DFT results

Formula; Space group; Case; Method; Result
Ti₂GaB₂; P6̄m2; -; r2SCAN meta-GGA; K_0 169 GPa
TiNb2C3; Immm; (130) surface; r2SCAN meta-GGA; E_vac − E_F 3.63 eV
BeZnSn₂As₄; I4̄; -; r2SCAN meta-GGA; volume per atom 23.7 Å³/atom
Pb₄Al₆O₁₂Te; I4̄3m; -; r2SCAN meta-GGA; net magnetic moment μ 0.00 μB per atom
Si₂B₃O₆N; R32; -; r2SCAN meta-GGA; volume per atom 12.1 Å³/atom
IrTe₂; C2/m; -; vdW-DF-cx; net magnetic moment μ 0.00 μB per atom
ErHg₂; P6/mmm; (101̄2) surface plane; r2SCAN meta-GGA; E_vac − E_F 3.45 eV
BiInO₃; Pnma; -; HSEsol; calculated band-gap energy 3.68 eV
Co₂Fe₃Se₁₃; P2₁/m; -; r2SCAN meta-GGA; K_0 56 GPa
Cs₃In₁₀Sb₇; Cc; -; HSE06 hybrid DFT; calculated E_g^dir 0.59 eV
MgAl₄SiP₆; P2₁; -; Boltzmann equation in r²SCAN; "wave-like tunneling fraction of the lattice thermal conductivity at 300 K from the Boltzmann transport equation with r2SCAN 0.80 %; ratio of maximum to minimum directional lattice thermal conductivity at 300 K from the Boltzmann transport equation with the r2SCAN functional 1.13; lattice contribution to the thermal conductivity along the least conducting axis at 300 K, calculated by solving the BTE with the r²SCAN functional 37.48 W/m·K; average relative linewidth ⟨Γ/ω⟩ at 300 K from the r2SCAN phonon Boltzmann equation 0.38 %; Tr(κ_L)/3 (r2SCAN, T = 300 K) 39.9 W/m·K"
Ba₂AsF; R3̄m; -; r2SCAN meta-GGA; K_0 29 GPa